Pt2SSe2Te (space group Cm), substitutional Sb on the Te site (Sb_Te) (site 2 of 2), with 25% antimony by HISS => electronic DOS in a window of about ±0.4 eV centered on the Fermi energy 0.093 states/eV per atom
SnSi3C (space group Cm), neutral vacancy on the Sn sublattice (V_Sn) (4-fold site), 30 atoms per supercell by TPSS => electronic DOS in a window of about ±0.4 eV centered on the Fermi energy 0.201 states/eV per atom
Zr2Pt9Sn (space group P4/mmm) by r2SCAN+SOC => electronic DOS in a window of about ±0.4 eV centered on the Fermi energy 0.236 states/eV per atom
La3Zn8GaIn3 (space group P-1), intermediate pair by SOGGA => electronic DOS in a window of about ±0.4 eV centered on the Fermi energy 0.426 states/eV per atom
Mg6InAl (space group P4/mmm), neutral vacancy on the Mg sublattice (V_Mg) (next to 4 Al and 8 Mg), 32 atoms per supercell by PBEsol => electronic DOS in a window of about ±0.4 eV centered on the Fermi energy 0.429 states/eV per atom
MgTi5N6 (space group C2/m), substitutional Bi on the Ti site (Bi_Ti) (site 1 of 3), substituted fraction x = 1/15 by r2SCAN => electronic DOS in a window of about ±0.4 eV centered on the Fermi energy 0.306 states/eV per atom
LaAuGa2Al4 (space group P4/mmm) by r2SCAN => electronic DOS in a window of about ±0.4 eV centered on the Fermi energy 0.230 states/eV per atom
Y2Rh2Zn (space group Immm), Al substituting for Zn, 25% Al by WC => electronic DOS in a window of about ±0.4 eV centered on the Fermi energy 0.534 states/eV per atom
WAlC2 (space group P3m1), substitutional B on the C site (B_C) (next to 1 Al and 3 W), substituted fraction x = 1/18 by rMS-RPBEl => electronic DOS in a window of about ±0.4 eV centered on the Fermi energy 0.347 states/eV per atom
Pd3AuBi6Sb2 (space group R-3), Hg substituting for Au, 1 in 4 by AM05 => electronic DOS in a window of about ±0.4 eV centered on the Fermi energy 0.462 states/eV per atom
ScNi2Zn10 (space group P-1), neutral Sc on the Ni site (Sc_Ni) (site 2 of 2), 26 atoms per supercell by HSE03 => electronic DOS in a window of about ±0.4 eV centered on the Fermi energy 0.334 states/eV per atom
Zr3Ta2Ge3 (space group P63/mcm), Y substituting for Zr, 1 in 12 by PBEsol => electronic DOS in a window of about ±0.4 eV centered on the Fermi energy 0.552 states/eV per atom
LaYIn6 (space group P-6m2) by HSE03 => electronic DOS in a window of about ±0.4 eV centered on the Fermi energy 0.334 states/eV per atom
La3Ti4O12 (space group Amm2), neutral Ti on the La site (Ti_La) (site 2 of 3), 38 atoms per supercell by r2SCAN+D3(BJ) => electronic DOS in a window of about ±0.4 eV centered on the Fermi energy 0.341 states/eV per atom
SrLaRu2Ge2 (space group P4mm), Ga substituting for Ge (site 1 of 2), 1 in 8 by AM05 => electronic DOS in a window of about ±0.4 eV centered on the Fermi energy 0.646 states/eV per atom
SrPdZnGe2 (space group I-4m2), neutral Zn on the Pd site (Zn_Pd), 25 atoms per supercell by HSE06 => electronic DOS in a window of about ±0.4 eV centered on the Fermi energy 0.256 states/eV per atom
Rh5Ge7 (space group I4mm) by HSE06 => electronic DOS in a window of about ±0.4 eV centered on the Fermi energy 0.316 states/eV per atom
HfTiMoSi6 (space group P2) by r2SCAN+SOC => electronic DOS in a window of about ±0.4 eV centered on the Fermi energy 0.269 states/eV per atom
Y2ZnAl (space group Amm2), neutral vacancy on the Zn sublattice (V_Zn), 24 atoms per supercell by PBEsol => electronic DOS in a window of about ±0.4 eV centered on the Fermi energy 1.050 states/eV per atom
Ba2RhPdGa (space group P4/nmm) by v2-sregTM => electronic DOS in a window of about ±0.4 eV centered on the Fermi energy 0.454 states/eV per atom
ZrS (space group P4/nmm), substitutional W on the Zr site (W_Zr), with 5% tungsten by PBEsol => electronic DOS in a window of about ±0.4 eV centered on the Fermi energy 0.543 states/eV per atom
Hg2SnGeAs4 (space group Fmm2) by r2SCAN => electronic DOS in a window of about ±0.4 eV centered on the Fermi energy 0.160 states/eV per atom
RhNiCu4 (space group P4/mmm) by LDA => electronic DOS in a window of about ±0.4 eV centered on the Fermi energy 0.909 states/eV per atom
YPd6Sb4 (space group P-6m2) by r2SCAN => electronic DOS in a window of about ±0.4 eV centered on the Fermi energy 0.423 states/eV per atom
ScPd2Zn3 (space group P6/mmm) by PBEsol => electronic DOS in a window of about ±0.4 eV centered on the Fermi energy 0.550 states/eV per atom, shear modulus (VRH average) 48.72 GPa, Hill Young's modulus E_H 129.8 GPa, C11 182.2 GPa, C12 95.78 GPa, C13 89.87 GPa
In3AlP4 (space group R-3m), neutral vacancy on the P sublattice (V_P) (next to 3 Al and 3 In), 32 atoms per supercell by r2SCAN => electronic DOS in a window of about ±0.4 eV centered on the Fermi energy 0.290 states/eV per atom
FeAl6 (space group Cmcm), substitutional Sn on the Fe site (Sn_Fe), substituted fraction x = 1/4 by PBEsol => electronic DOS in a window of about ±0.4 eV centered on the Fermi energy 0.439 states/eV per atom
Fe3Ni5 (space group Cmmm), substitutional Mo on the Fe site (Mo_Fe) (next to 4 Fe and 8 Ni), substituted fraction x = 1/12 by PBEsol (remark: doubtful) => electronic DOS in a window of about ±0.4 eV centered on the Fermi energy 0.934 states/eV per atom, spin polarization near E_F -42.87 %, total spin moment m_s of the cell 39.03 Bohr magnetons, maximum spin magnetic moment on a single atom 2.716 Bohr magnetons
Pt8Te3Se5 (space group Cm) by r2SCAN+D3(BJ) => electronic DOS in a window of about ±0.4 eV centered on the Fermi energy 0.444 states/eV per atom, PtTe–PtSe mixing energy (R-3m endmembers as reference) -1.693 meV per atom
Fe3Ni20B6 (space group Fm-3m) by r2SCAN-L => electronic DOS in a window of about ±0.4 eV centered on the Fermi energy 0.750 states/eV per atom, spin polarization near E_F -29.54 %, maximum spin magnetic moment on a single atom 3.184 Bohr magnetons
UIrSi3 (space group I4mm), Pd substituting for Ir, 1 in 5 by OFR2 => electronic DOS in a window of about ±0.4 eV centered on the Fermi energy 0.784 states/eV per atom, spin polarization near E_F 55.70 %, total spin moment m_s of the cell 12.34 Bohr magnetons, maximum spin magnetic moment on a single atom 2.260 Bohr magnetons
Ti3Cr3CN5 (space group P3m1) by PBEsol (remark: not the ground state) => electronic DOS in a window of about ±0.4 eV centered on the Fermi energy 0.632 states/eV per atom, spin polarization near E_F 31.90 %, maximum spin magnetic moment on a single atom 2.003 Bohr magnetons